Calculated properties

With r²SCAN+SOC, we obtain for a Si dopant on a C site (next to 4 Ta and 2 W) in Ta5WC6 (C2/m, no. 12) (1 in 18) (remark: doubtful: it includes the strain energy of another functional's geometry) a substitution energy of 3.3 eV. With GGA-PBEsol, we obtain for a Sn dopant on a vanadium site in A15 V3Pd (1 in 24) a near-Fermi-level density of states (DOS, window half-width ≈ 0.4 eV) of 1.238 states/eV per atom. Calculations on a nanosheet of ordered Hf0.5Zr0.5SSe (Pm, no. 6) (1 layer) with HISS (remark: doubtful) yield an IP of 6.7 eV. Calculations on SrCa8Mg4 (I4/mmm) with r2SCAN meta-GGA yield a formation enthalpy of 0.0 eV atom⁻¹. Calculations on the MnFe3Ni(110) surface (I4mm, no. 107) (5.9 Å film) with GGA-PBEsol (remark: doubtful) yield a near-Fermi-level density of states (DOS, window half-width ≈ 0.2 eV) of 1.268 states/eV per atom, an electron spin polarization in an energy window around EF of -44.69 % and a largest on-site spin moment of 2.772 Bohr magnetons. Calculations on the (001) surface of ScAu3 (Pmmn) (14.9 Å film) with r2SCAN meta-GGA yield a specific surface energy of 1.1 J m-2. With HSE06 hybrid DFT, we obtain for the CsAcSSe(11-20) surface (R3m, no. 160) (4.5 Å film) an average distance from each atom to its closest neighbor of 2.979 Å, a height difference between the highest and lowest nuclei in the film of 3.037 Å and a shortest interatomic distance d_min of 2.799 Å. Calculations on a neutral S vacancy (next to 2 Hf and 1 Zr) in Hf3ZrS2Se6 (Cm) (36-atom cell) with DFT-LDA yield a calculated largest gap near EF of 0.839 eV and a calculated ε(lowest unoccupied) − ε(highest occupied) of 0.000 eV. Calculations on Te substituting for Sb in Ga4N2AsSb (P-4m2) (1 in 4) with mBEEF (remark: doubtful) yield a near-Fermi-level density of states (DOS, window half-width ≈ 0.4 eV) of 0.163 states/eV per atom. Calculations on Cd5ZnS3Te3 (Cm, no. 8) with DFT-LDA yield a calculated largest gap near EF of 0.411 eV and a calculated ε(lowest unoccupied) − ε(highest occupied) of 0.411 eV. With vdW-DF-C09, we obtain for Hf substituting for V in D022 VAl3 (I4/mmm) (1 in 9) a near-Fermi-level density of states (DOS, window half-width ≈ 0.4 eV) of 0.311 states/eV per atom. Calculations on RuIr2Co (I4/mmm, no. 139) with GGA-PBEsol yield a volume of 13 Å³/atom.